DFT results

the scandium nickel antimonide ScNi$_{2}$Sb$_{2}$ (No. 129) was studied in r²SCAN, where its unscreened plasma energy of the conduction electrons equals 3.29 eV, its minimum Drude plasma frequency over polarization directions equals 3.01 eV, its plasmonic FOM (−Re ε/Im ε) at 633 nm equals 0.06, its α$_{s}$ (opaque sample) equals 46 %, its visible light transmission (VLT) through a 10 nm film equals 28 % and its absorptive part ε$_{2}$ of the interband dielectric function averaged from 800 to 2500 nm equals 29.
Within r²SCAN, Hf$_{3}$Ir$_{5}$ intermetallic (No. 65) is found to have an unscreened plasma energy of the conduction electrons of 3.77 eV, a minimum Drude plasma frequency over polarization directions of 3.57 eV, a position of the lowest plasmon resonance of 14.25 eV, an α$_{s}$ (opaque sample) of 45 %, a visible light transmission (VLT) through a 10 nm film of 18 % and a width of the hyperbolic region of 0.00 eV.
the zirconium gallium germanide Zr$_{4}$GaGe$_{7}$ (No. 119) was studied in r²SCAN, where its unscreened plasma energy of the conduction electrons equals 2.90 eV, its minimum Drude plasma frequency over polarization directions equals 1.91 eV, its position of the lowest plasmon resonance equals 17.61 eV, its α$_{s}$ (opaque sample) equals 43 %, its visible light transmission (VLT) through a 10 nm film equals 15 % and its width of the hyperbolic region equals 0.00 eV.
Within r²SCAN, Sr$_{3}$GaAl$_{3}$ intermetallic (No. 12) is found to have an unscreened plasma energy of the conduction electrons of 2.91 eV, a minimum Drude plasma frequency over polarization directions of 1.42 eV, a position of the lowest plasmon resonance of 11.12 eV, an α$_{s}$ (opaque sample) of 47 %, a visible light transmission (VLT) through a 10 nm film of 29 % and a width of the hyperbolic region of 0.00 eV.
Ru2ZnSn (Fm-3m) was studied in r²SCAN, where its unscreened plasma energy of the conduction electrons equals 6.66 eV, its position of the lowest plasmon resonance equals 18.09 eV, its α$_{s}$ (opaque sample) equals 39 %, its visible light transmission (VLT) through a 10 nm film equals 32 % and its absorptive part ε$_{2}$ of the interband dielectric function averaged from 800 to 2500 nm equals 8.5.
Within r²SCAN, the magnesium boride MgB (No. 69) is found to have an unscreened plasma energy of the conduction electrons of 5.50 eV, a minimum Drude plasma frequency over polarization directions of 4.53 eV, a position of the lowest plasmon resonance of 4.12 eV, a transparency window width above the plasmon energy of 0.00 eV, a plasmonic FOM (−Re ε/Im ε) at 633 nm of 1.7 and an α$_{s}$ (opaque sample) of 29 %.
the manganese palladium antimonide MnPd$_{7}$Sb$_{2}$ (No. 139) was studied in r²SCAN, where its unscreened plasma energy of the conduction electrons equals 5.02 eV, its minimum Drude plasma frequency over polarization directions equals 4.66 eV, its plasmonic FOM (−Re ε/Im ε) at 633 nm equals 0.26, its α$_{s}$ (opaque sample) equals 38 %, its visible light transmission (VLT) through a 10 nm film equals 23 % and its width of the hyperbolic region equals 0.00 eV.
ScPtAlSi (C2/m) was studied in r²SCAN, where its unscreened plasma energy of the conduction electrons equals 3.44 eV, its minimum Drude plasma frequency over polarization directions equals 3.13 eV, its position of the lowest plasmon resonance equals 17.79 eV, its α$_{s}$ (opaque sample) equals 47 %, its visible light transmission (VLT) through a 10 nm film equals 23 % and its width of the hyperbolic region equals 0.00 eV.
Within r²SCAN, La$_{2}$Au$_{4}$Al$_{3}$ intermetallic (No. 64) is found to have an unscreened plasma energy of the conduction electrons of 2.85 eV, a minimum Drude plasma frequency over polarization directions of 2.66 eV, a position of the lowest plasmon resonance of 12.57 eV, a plasmonic FOM (−Re ε/Im ε) at 633 nm of 0.50, an α$_{s}$ (opaque sample) of 35 % and a visible light transmission (VLT) through a 10 nm film of 24 %.
Rh5ZnIn4 (P4/mmm) was studied in r²SCAN, where its unscreened plasma energy of the conduction electrons equals 4.45 eV, its minimum Drude plasma frequency over polarization directions equals 4.09 eV, its position of the lowest plasmon resonance equals 12.83 eV, its plasmonic FOM (−Re ε/Im ε) at 633 nm equals 0.01, its α$_{s}$ (opaque sample) equals 46 % and its visible light transmission (VLT) through a 10 nm film equals 28 %.
Within r²SCAN, Mg2Rh2IrZn5 (P4/mbm) is found to have an unscreened plasma energy of the conduction electrons of 4.14 eV, a minimum Drude plasma frequency over polarization directions of 2.89 eV, a position of the lowest plasmon resonance of 14.96 eV, an α$_{s}$ (opaque sample) of 47 %, a visible light transmission (VLT) through a 10 nm film of 31 % and a width of the hyperbolic region of 0.00 eV.
TaFe$_{4}$Ir intermetallic (No. 216) was studied in r²SCAN, where its unscreened plasma energy of the conduction electrons equals 2.99 eV, its position of the lowest plasmon resonance equals 21.59 eV, its α$_{s}$ (opaque sample) equals 39 %, its visible light transmission (VLT) through a 10 nm film equals 15 % and its absorptive part ε$_{2}$ of the interband dielectric function averaged from 800 to 2500 nm equals 51.
Within r²SCAN, Y3BC3 (P4/mmm) is found to have an unscreened plasma energy of the conduction electrons of 2.02 eV, a minimum Drude plasma frequency over polarization directions of 1.93 eV, a position of the lowest plasmon resonance of 13.64 eV, an onset of interband transitions of 0.64 eV, an α$_{s}$ (opaque sample) of 67 % and a visible light transmission (VLT) through a 10 nm film of 49 %.
Within r2SCAN+rVV10, La6NiRu2Cl3 (C2/m) is found to have an unscreened plasma energy of the conduction electrons of 2.61 eV, a minimum Drude plasma frequency over polarization directions of 0.73 eV, a position of the lowest plasmon resonance of 11.05 eV, an α$_{s}$ (opaque sample) of 57 %, a visible light transmission (VLT) through a 10 nm film of 36 % and a width of the hyperbolic region of 0.10 eV.
Y2CoGe3 (Cm) was studied in r²SCAN, where its unscreened plasma energy of the conduction electrons equals 2.84 eV, its minimum Drude plasma frequency over polarization directions equals 2.27 eV, its position of the lowest plasmon resonance equals 16.01 eV, its α$_{s}$ (opaque sample) equals 45 %, its visible light transmission (VLT) through a 10 nm film equals 24 % and its width of the hyperbolic region equals 0.00 eV.
Y$_{2}$MnAg intermetallic (No. 123) was studied in r²SCAN, where its unscreened plasma energy of the conduction electrons equals 4.33 eV, its minimum Drude plasma frequency over polarization directions equals 4.27 eV, its position of the lowest plasmon resonance equals 11.70 eV, its plasmonic FOM (−Re ε/Im ε) at 633 nm equals 0.65, its α$_{s}$ (opaque sample) equals 42 % and its visible light transmission (VLT) through a 10 nm film equals 48 %.
TaFe$_{4}$Ga intermetallic (No. 216) was studied in r²SCAN, where its unscreened plasma energy of the conduction electrons equals 2.79 eV, its position of the lowest plasmon resonance equals 17.11 eV, its plasmonic FOM (−Re ε/Im ε) at 633 nm equals 0.01, its α$_{s}$ (opaque sample) equals 41 %, its visible light transmission (VLT) through a 10 nm film equals 18 % and its absorptive part ε$_{2}$ of the interband dielectric function averaged from 800 to 2500 nm equals 46.
Sc$_{4}$PNS$_{2}$ (No. 10) was studied in r²SCAN, where its unscreened plasma energy of the conduction electrons equals 3.80 eV, its minimum Drude plasma frequency over polarization directions equals 3.42 eV, its position of the lowest plasmon resonance equals 11.60 eV, its α$_{s}$ (opaque sample) equals 59 %, its visible light transmission (VLT) through a 10 nm film equals 64 % and its width of the hyperbolic region equals 0.00 eV.
Within r²SCAN, VPd$_{4}$Al intermetallic (No. 123) is found to have an unscreened plasma energy of the conduction electrons of 4.46 eV, a plasmonic FOM (−Re ε/Im ε) at 633 nm of 0.53, an α$_{s}$ (opaque sample) of 33 %, a visible light transmission (VLT) through a 10 nm film of 24 % and an absorptive part ε$_{2}$ of the interband dielectric function averaged from 800 to 2500 nm of 51.
Within r²SCAN, Y$_{2}$Rh$_{3}$In intermetallic (No. 164) is found to have an unscreened plasma energy of the conduction electrons of 3.04 eV, a position of the lowest plasmon resonance of 12.18 eV, a plasmonic FOM (−Re ε/Im ε) at 633 nm of 0.31, an α$_{s}$ (opaque sample) of 42 %, a visible light transmission (VLT) through a 10 nm film of 37 % and a width of the hyperbolic region of 0.00 eV.
Within r²SCAN, the calcium silver germanide Ca$_{2}$Ag$_{2}$Ge (No. 12) is found to have an unscreened plasma energy of the conduction electrons of 3.35 eV, a minimum Drude plasma frequency over polarization directions of 2.28 eV, a position of the lowest plasmon resonance of 11.06 eV, a plasmonic FOM (−Re ε/Im ε) at 633 nm of 0.12, an α$_{s}$ (opaque sample) of 44 % and a visible light transmission (VLT) through a 10 nm film of 34 %.
the barium europium rhenium oxide Ba$_{2}$EuReO$_{6}$ (No. 87) was studied in r²SCAN, where its unscreened plasma energy of the conduction electrons equals 1.45 eV, its minimum Drude plasma frequency over polarization directions equals 1.37 eV, its position of the lowest plasmon resonance equals 1.34 eV, its transparency window width above the plasmon energy equals 2.21 eV, its α$_{s}$ (opaque sample) equals 72 % and its visible light transmission (VLT) through a 10 nm film equals 97 %.
Within r²SCAN, the vanadium molybdenum silicide V$_{12}$MoSi$_{3}$ (No. 47) is found to have an unscreened plasma energy of the conduction electrons of 2.07 eV, a position of the lowest plasmon resonance of 21.44 eV, a plasmonic FOM (−Re ε/Im ε) at 633 nm of 0.17, an α$_{s}$ (opaque sample) of 34 %, a visible light transmission (VLT) through a 10 nm film of 16 % and a width of the hyperbolic region of 0.00 eV.
Within r²SCAN, ScPd$_{2}$Ag intermetallic (No. 123) is found to have an unscreened plasma energy of the conduction electrons of 2.64 eV, a minimum Drude plasma frequency over polarization directions of 2.42 eV, a position of the lowest plasmon resonance of 9.21 eV, an α$_{s}$ (opaque sample) of 42 %, a visible light transmission (VLT) through a 10 nm film of 13 % and a width of the hyperbolic region of 0.00 eV.